| Formula | Case | Functional | Remark | Energy of molecular adsorption, with negative values meaning bound [eV] |
|---|---|---|---|---|
| clean Pt(111) | tetrakis(dimethylamido)hafnium adsorbed, A = 1.07 nm² per cell | rev-vdW-DF2//r2SCAN+rVV10 | this method missed its lab check on desorption; its electronic state is in doubt | -3.48 |
| hydroxylated m-ZrO$_2$($\bar{1}$11) slab carrying 4.5 bridging OH per nm² | MoO2Cl2 adsorbed on a full inhibitor layer of acetylacetone (enol) (bound by Hacac + OH* → C5H7O2* + H2O; 3.0 per nm²), A = 1.33 nm² per cell | HSE06-D3(BJ)//r2SCAN+rVV10 | not checked against measurements | -0.83 |
| amorphous SiO2 with 4.1 OH per nm² | HfCl4 adsorbed on a full inhibitor layer of (dimethylamino)trimethylsilane (bound by SiMe3(NMe2) + H* → SiC3H9* + C2H7N; 2.8 per nm²), 1.45 nm² cell | HSE06-D3(BJ)//r2SCAN+rVV10 | not checked against measurements; one patch of a glass that a learned potential made; the slab has a lower form | -0.67 |
| amorphous TiO$_2$ with 4.1×10¹⁴ OH/cm² | tetrakis(dimethylamido)hafnium adsorbed on a full inhibitor layer of bis(dimethylamino)dimethylsilane (bound by SiMe2(NMe2)2 + H* → SiC4H12N* + C2H7N; 2.0 per nm²), A = 1.46 nm² per cell | rev-vdW-DF2//r2SCAN+rVV10 | not checked against measurements; one patch of a glass that a learned potential made | -0.75 |
| Si0.5Ge0.5(100)-(2×1), with one H on each dimer atom | aniline adsorbed, 1.22 nm² cell | rev-vdW-DF2//r2SCAN+rVV10 | not checked against measurements; one random arrangement of the alloy | -0.39 |
| clean W(110) | (cyclopentadienyl)trimethoxohafnium adsorbed on a full inhibitor layer of butanethiol (bound by BuSH → C4H9* + S* + ½ H2; 2.7 per nm²), A = 1.48 nm² per cell | r2SCAN+rVV10 | not checked against measurements | -0.90 |
| TiN(111), with a full layer of O in the places of the next N, and H on one O in three | butanethiol adsorbed, 0.93 nm² cell | optB88-vdW//r2SCAN+rVV10 | not checked against measurements | -0.96 |
| bare Cu(111) | bis(tert-butylimido)bis(dimethylamido)molybdenum adsorbed, 1.48 nm² cell | RPBE//r2SCAN+rVV10 | not checked against measurements | 1.94 |
| clean Ru(0001) | RuO4 adsorbed on a full inhibitor layer of 3-hexyne (bound by hexyne → C6H9* + ½ H2; 3.2 per nm²), A = 1.57 nm² per cell | r2SCAN+rVV10 | not checked against measurements; the adsorbed precursor is ionized, so this holds only at about one per cell | -1.07 |
| clean, unfunctionalized surface of amorphous HfO$_2$ | aniline adsorbed, A = 1.19 nm² per cell | rev-vdW-DF2//r2SCAN+rVV10 | this method missed its lab check on desorption; one patch of a glass that a learned potential made | -1.85 |
| amorphous Si3N4 with 4.3 NH2 and 4.3 NH per nm² | trichloro(propyl)silane adsorbed, 1.16 nm² cell | ωB97M-V//r2SCAN+rVV10 | not checked against measurements; one patch of a glass that a learned potential made; the slab has a lower form | -0.75 |
| amorphous Al$_2$O$_3$ with 7.2×10¹⁴ OH/cm² | dicarbonyl(methylcyclopentadienyl)(nitrosyl)molybdenum adsorbed on a full inhibitor layer of bis(dimethylamino)dimethylsilane (bound by SiMe2(NMe2)2 + H* → SiC4H12N* + C2H7N; 1.8 per nm²), less one molecule per cell,, A = 1.11 nm² per cell | rev-vdW-DF2//r2SCAN+rVV10 | not checked against measurements; one patch of a glass that a learned potential made; the slab has a lower form | -0.88 |
| W native oxide, modeled as a-WO$_3$ with 4.1 OH/nm² | HfCl4 adsorbed on a full inhibitor layer of bis(dimethylamino)dimethylsilane (bound by SiMe2(NMe2)2 + 2 H* → SiC4H13N* + C2H7N; 2.0 per nm²), less one molecule per cell,, A = 1.46 nm² per cell | rev-vdW-DF2//r2SCAN+rVV10 | not checked against measurements; one patch of a glass that a learned potential made | -1.73 |
| bare Mo(110) | trimethylindium adsorbed, 1.12 nm² cell | rev-vdW-DF2//r2SCAN+rVV10 | this method missed its lab check on desorption | -0.56 |
| amorphous Ta$_2$O$_5$ with 4.7×10¹⁴ OH/cm² | HfCl4 adsorbed on a full inhibitor layer of butanethiol (bound by BuSH + OH* → C4H9S* + H2O; 3.1 per nm²), less one molecule per cell,, A = 1.27 nm² per cell | r2SCAN+rVV10 | not checked against measurements; includes a rearrangement of the surface; one patch of a glass that a learned potential made; the slab has a lower form | -1.81 |
| model native oxide of Cu: Cu$_2$O(100), bridging OH coverage 5.6 per nm² | bis(ethylcyclopentadienyl)ruthenium adsorbed on a full inhibitor layer of (dimethylamino)trimethylsilane (bound by SiMe3(NMe2) + H* → SiC3H9* + C2H7N; 2.8 per nm²), less one molecule per cell,, A = 1.43 nm² per cell | HSE06-D3(BJ)//r2SCAN+rVV10 | not checked against measurements | -0.97 |
| amorphous MoO3 with 4.1 OH per nm² (a model of molybdenum's native oxide) | MoO2Cl2 adsorbed on a full inhibitor layer of aniline (bound by aniline + OH* → C6H6N* + H2O; 2.7 per nm²), 1.46 nm² cell | HSE06-D3(BJ)//r2SCAN+rVV10 | not checked against measurements; one patch of a glass that a learned potential made | -0.87 |
| AlN(0001), with NH2 on three in four of the top Al atoms and NH3 on the rest | bis(cyclopentadienyl)dimethylhafnium adsorbed, 1.00 nm² cell | optB88-vdW//r2SCAN+rVV10 | not checked against measurements; the polar slab has an unscreened field | -0.82 |
| bare tetragonal W2N(001), of the β-Mo2N type | (dimethylamino)trimethylsilane adsorbed, 1.46 nm² cell | optB88-vdW//r2SCAN+rVV10 | not checked against measurements; its electronic state is in doubt; the slab has a lower form | -1.49 |